First-principles data

- BaMnMo2O8 (R-3): r2SCAN+U field gradient Vzz (Ba) -2.70 ×10²¹ V/m², field gradient's asymmetry (Ba) 0.00, quadrupole coupling size (Ba) 15.4 MHz, highest NQR line (Ba) 7.70 MHz, field gradient Vzz (Mn) -0.182 ×10²¹ V/m², field gradient's asymmetry (Mn) 0.01
- PdCo2Nb2 (No. 127): r²SCAN field gradient Vzz (Nb) -3.70 ×10²¹ V/m², field gradient's asymmetry (Nb) 0.80, quadrupole coupling size (Nb) 28.6 MHz, highest NQR line (Nb) 4.52 MHz, field gradient Vzz (Co) 6.86 ×10²¹ V/m², field gradient's asymmetry (Co) 0.17
- spinel Cr2CdS4: r²SCAN field gradient Vzz (Cd) 0.00 ×10²¹ V/m², field gradient Vzz (Cr) -1.25 ×10²¹ V/m², field gradient's asymmetry (Cr) 0.00, quadrupole coupling size (Cr) 4.52 MHz, highest NQR line (Cr) 2.26 MHz, field gradient Vzz (S) 2.15 ×10²¹ V/m²
- ZrCuAuAl (P63mc): r²SCAN field gradient Vzz (Zr) -3.67 ×10²¹ V/m², field gradient's asymmetry (Zr) 0.00, quadrupole coupling size (Zr) 15.6 MHz, highest NQR line (Zr) 4.69 MHz, field gradient Vzz (Cu) 0.67 ×10²¹ V/m², field gradient's asymmetry (Cu) 0.00
- Bi2MnHf6 (No. 189): r²SCAN field gradient Vzz (Mn) 2.32 ×10²¹ V/m², field gradient's asymmetry (Mn) 0.11, quadrupole coupling size (Mn) 18.5 MHz, highest NQR line (Mn) 5.53 MHz, field gradient Vzz (Bi) -0.70 ×10²¹ V/m², field gradient's asymmetry (Bi) 0.91
- Zr6PdCl15 (No. 229): r2SCAN+rVV10 field gradient Vzz (Pd) 0.00 ×10²¹ V/m², field gradient Vzz (Zr) -6.81 ×10²¹ V/m², field gradient's asymmetry (Zr) 0.00, quadrupole coupling size (Zr) 29.0 MHz, highest NQR line (Zr) 8.70 MHz
- CoC4N2H4Cl2 (No. 65): r2SCAN+rVV10 field gradient Vzz (Co) 11.1 ×10²¹ V/m², field gradient's asymmetry (Co) 0.95, quadrupole coupling size (Co) 113 MHz, highest NQR line (Co) 21.8 MHz, field gradient Vzz (C) 3.06 ×10²¹ V/m², field gradient's asymmetry (C) 0.88
- SnCdAg2Te4 (No. 121): r2SCAN+rVV10 field gradient Vzz (Ag) -1.67 ×10²¹ V/m², field gradient's asymmetry (Ag) 0.00, field gradient Vzz (Cd) 1.96 ×10²¹ V/m², field gradient's asymmetry (Cd) 0.00, field gradient Vzz (Sn) 0.53 ×10²¹ V/m², field gradient's asymmetry (Sn) 0.00
- Al2CuPt4Y (No. 166): r²SCAN field gradient Vzz (Y) -2.31 ×10²¹ V/m², field gradient's asymmetry (Y) 0.00, field gradient Vzz (Cu) -0.60 ×10²¹ V/m², field gradient's asymmetry (Cu) 0.00, quadrupole coupling size (Cu) 3.20 MHz, highest NQR line (Cu) 1.60 MHz
- RbAlSe2O8 (No. 164): r²SCAN field gradient Vzz (Rb) 1.35 ×10²¹ V/m², field gradient's asymmetry (Rb) 0.00, quadrupole coupling size (Rb) 4.37 MHz, highest NQR line (Rb) 2.18 MHz, field gradient Vzz (Al) 0.28 ×10²¹ V/m², field gradient's asymmetry (Al) 0.00
- Ba2NiRuO6 (Fm-3m): r2SCAN+U field gradient Vzz (Ba) 0.00 ×10²¹ V/m², field gradient Vzz (Ni) 0.00 ×10²¹ V/m², field gradient Vzz (Ru) 0.00 ×10²¹ V/m², field gradient Vzz (O) 7.68 ×10²¹ V/m², field gradient's asymmetry (O) 0.00, quadrupole coupling size (O) 4.75 MHz
- Ru2CaC2 (No. 70): r²SCAN field gradient Vzz (Ca) 2.04 ×10²¹ V/m², field gradient's asymmetry (Ca) 0.94, quadrupole coupling size (Ca) 2.01 MHz, highest NQR line (Ca) 0.391 MHz, field gradient Vzz (Ru) 6.00 ×10²¹ V/m², field gradient's asymmetry (Ru) 0.10
- RhFe2Ta (No. 123): r²SCAN field gradient Vzz (Ta) 1.21 ×10²¹ V/m², field gradient's asymmetry (Ta) 0.00, quadrupole coupling size (Ta) 93.1 MHz, highest NQR line (Ta) 20.0 MHz, field gradient Vzz (Fe) 2.95 ×10²¹ V/m², field gradient's asymmetry (Fe) 0.64
- Ba2(CN2)ICl (Cm): r2SCAN+rVV10 field gradient Vzz (C) -4.07 ×10²¹ V/m², field gradient's asymmetry (C) 0.03, field gradient Vzz (I) 3.31 ×10²¹ V/m², field gradient's asymmetry (I) 0.66, quadrupole coupling size (I) 55.1 MHz, highest NQR line (I) 15.4 MHz
- SnK8Sb4 (No. 227): r2SCAN+rVV10 field gradient Vzz (Sn) 0.00 ×10²¹ V/m², field gradient Vzz (Sb) 38.4 ×10²¹ V/m², field gradient's asymmetry (Sb) 0.00, quadrupole coupling size (Sb) 505 MHz, highest NQR line (Sb) 151 MHz
- GaScCaS4 (No. 74): r²SCAN field gradient Vzz (Ca) -1.44 ×10²¹ V/m², field gradient's asymmetry (Ca) 0.90, quadrupole coupling size (Ca) 1.42 MHz, highest NQR line (Ca) 0.278 MHz, field gradient Vzz (Sc) -2.23 ×10²¹ V/m², field gradient's asymmetry (Sc) 0.70